Within PBE, substitutional cadmium on the aluminum site (next to 9 Al and 3 Mo) in triclinic Mo-Al compound MoAl5 (space group P-1) (1/30 substitution) is found to have a density of states within about 0.4 eV of the Fermi level of 0.226 states/eV per atom.